Calculated properties

Task: estimate the r2SCAN+rVV10 result for the Pt(111) surface carrying 30.0 adsorbed oxygen atoms per nm², with no termination before adsorption (0.80 nm² slab cell) (remark: a rebuilt layer, which a real surface needn't reach; from a provisional projection; r2SCAN+rVV10's magnetism here may be an artefact).
Answer: mean ICOHP of the intact back bonds to Pt before the modification (lifted surface Pt bonded to 6 O of the added atoms) -1.17 eV and mean ICOHP of the intact back bonds to Pt after the modification (lifted surface Pt bonded to 6 O of the added atoms) -0.03 eV